Simulation summary

Within r2SCAN+rVV10, the reaction In-O + H2 → In-H + H-O of one molecule with one In-O bond in glassy InGaZnO$_{4}$ (at one 2.09 Å bond picked for a low transition state, with the attacked In bonded to 5 O, and the leaving O to 1 Zn and 2 In at angles of 93° and 132° to the bond, with the molecule beside it, before it reacts) (remark: a learned potential made the glass; other bonds change too) is found to have an In–O distance (attacked atom to leaving atom) of 3.64 Å, a separation between the In under attack and the incoming molecule's attacking H of 2.49 Å, a distance between the attacking H of the molecule and the transferred H of 0.76 Å and a distance of the transferred hydrogen atom from the leaving oxygen atom of 2.29 Å.